DFT results

Calculations on monoclinic ZnCd2MgS4 in Cm with r2SCAN yield a formation energy of -1.0 eV per atom.
Calculations on monoclinic ordered Sc0.5Al0.5N in Cm with LDA yield a formation energy of -1.8 eV per atom.
As measured, AlN (P63mc) has a formation enthalpy of -318 kJ/mol (298.15 K). Calculations on wurtzite AlN in P6_3mc with PET-MAD-S 1.6+D3(BJ) (machine-learned potential) yield a formation energy of -1.7 eV per atom.
With TPSS, we obtain for orthorhombic SnGe2WO8 in Cmm2 (remark: doubtful: it includes the strain energy of another functional's geometry) a formation energy of -1.7 eV per atom.
With BLYP, we obtain for trigonal Al2In4N3As3 in P3m1 (remark: doubtful: it includes the strain energy of another functional's geometry) a formation energy of -0.1 eV per atom.
Calculations on orthorhombic Sn6Ni3Co3Mg in Cmm2 with PET-OMat-S (machine-learned potential) yield a formation energy of -0.1 eV per atom.
With r2SCAN, we obtain for orthorhombic Ge7C in Pmn2_1 a formation energy of 0.3 eV per atom.
With PBE, we obtain for FeLi3 in Pm-3m a formation energy of 0.4 eV per atom.
With PBE+D3(BJ), we obtain for monoclinic TiSSe in C2/m a formation energy of -1.3 eV per atom.
With PBE+U, we obtain for SrCaCr4O8 in Immm a formation energy of -2.5 eV per atom.
Calculations on Fe3IrPt3Ni5 in Pmmm with r2SCAN (remark: doubtful: it includes the strain energy of another functional's geometry) yield a formation energy of -0.1 eV per atom.
With PET-OMat-S (machine-learned potential), we obtain for rhombohedral Sn2Pd2TaSc in R3m a formation energy of -0.5 eV per atom.
Calculations on In5P3AsSb in R3m with PET-OMAD-S (machine-learned potential) yield a formation energy of -0.1 eV per atom.
With PBEsol, we obtain for monoclinic VTi3B4 in Pm (remark: doubtful: it includes the strain energy of another functional's geometry) a formation energy of -0.9 eV per atom.
With rev-vdW-DF2, we obtain for monoclinic TaWRe2Te8 in Pm (remark: doubtful: it includes the strain energy of another functional's geometry) a formation energy of -0.1 eV per atom.
With PBE, we obtain for hexagonal Ag6CTe in P-6m2 a formation energy of 0.7 eV per atom.
With PBE+D4, we obtain for monoclinic Bi2LiRbO4 in C2 (remark: doubtful: it relaxed to a cell whose proportions differ from the given one's by over 8%) a formation energy of -1.3 eV per atom.
With r2SCAN, we obtain for tetragonal Hf2LaKSe6 in P4/mmm (remark: doubtful: it includes the strain energy of another functional's geometry) a formation energy of -1.6 eV per atom.
With PBE, we obtain for orthorhombic Sn8CdAu in C222 (remark: doubtful: it includes the strain energy of another functional's geometry) a formation energy of 0.0 eV per atom.
Calculations on orthorhombic Hf2CaSrO6 in Imm2 with SevenNet-l3i5+D3(BJ) (machine-learned potential) yield a formation energy of -3.5 eV per atom.
Calculations on tetragonal SnNbSr2O6 in P4/mmm with PBE yield a formation energy of -2.4 eV per atom.
Calculations on NaRh3Mn2O8 in R3m with PBE+U yield a formation energy of -1.6 eV per atom.
Calculations on orthorhombic TaTiHf2Si4 in Pmm2 with PBEsol yield a formation energy of -0.5 eV per atom.
Calculations on MoPF in P-6m2 with vdW-DF yield a formation energy of -0.7 eV per atom.
With PBE, we obtain for Pb2CGe in Cm a formation energy of 0.9 eV per atom.
With PBEsol, we obtain for monoclinic Ni3Fe3Se4 in Cm a formation energy of -0.1 eV per atom.
Calculations on spinel Cr2CdO4 in Fd-3m with PBEsol yield a formation energy of -1.7 eV per atom.
Calculations on hexagonal AlBN2 in P-6m2 with PET-MAD-S 1.6+D3(BJ) (machine-learned potential) yield a formation energy of -0.6 eV per atom.
Calculations on hexagonal RuPdSi in P-62m with PET-OMat-S (machine-learned potential) yield a formation energy of -0.4 eV per atom.
Calculations on Ge2Ga2O5 in P-3m1 with LDA yield a formation energy of -1.4 eV per atom.
With PBE, we obtain for Pb3HfZr2O9 in Cmmm (remark: doubtful: it includes the strain energy of another functional's geometry) a formation energy of -2.5 eV per atom.
Calculations on orthorhombic In2Al2PAs2Sb in Pmm2 with rSCAN (remark: doubtful: it includes the strain energy of another functional's geometry) yield a formation energy of -0.4 eV per atom.